| Compound | Space group | System | Functional | Remark | Result |
|---|---|---|---|---|---|
| Mg2SSe | P-4m2 | -1% uniaxial strain along [110] | DFT (PBEsol) | - | calculated lowest direct band-gap energy E_dir 2.688 eV |
| Pb2SbBr | P3m1 | - | DFT (PBEsol) | doubtful: the gap is so narrow that the bands may be inverted | harmonic mean of the directional hole effective masses 0.713 m₀ |
| Cs2AgCuO2 | C2/m | - | HSE06 hybrid DFT | - | calculated lowest direct band-gap energy E_dir 2.423 eV |
| AgCdInSb2 | Cmc21 | +1% biaxial strain in the (001) plane | PET-MAD-S 1.6 (machine-learned potential) | doubtful: it relaxed to a cell whose proportions differ from the given one's by over 8% | E_strained − E_unstrained 1.289 meV/atom; half-trace of the in-plane stress tensor (compression negative) 0.745 GPa |
| Rb2PdF6 | Fm-3m | -2% biaxial strain in the (001) plane | DFT (PBEsol) | - | E_strained − E_unstrained 1.590 meV/atom; half-trace of the in-plane stress tensor (compression negative) -0.689 GPa |
| LuO₇ScSi₂ | C2/c | - | r2SCAN meta-GGA | doubtful | harmonic mean of the directional hole effective masses 2.791 m₀ |
| CoMnO₇V₂ | C2 | uniaxial strain ε = +1.5% along [010] | DFT (PBEsol) | - | volume per atom 12 Å3/atom |
| CuTi | P4/nmm | biaxially strained by -4.5% in the (001) plane | EAM (force field) | without LO-TO splitting | highest-frequency Γ mode without LO–TO splitting 283 cm-1 |